Simulation summary

RPBE predicts that C diffusion along the coincidence-site-lattice interface between Cu(111) and Ru(0001) (13:12 lattice match, 16.1° rotation, strains of -2.7% and -2.7% in Ru) (remark: the same calculation in r2SCAN missed its lab check; an idealized interface; metastable, as the host can rebuild around the defect) has an energy of substitutional C above the most favourable C configuration there of 0.95 eV.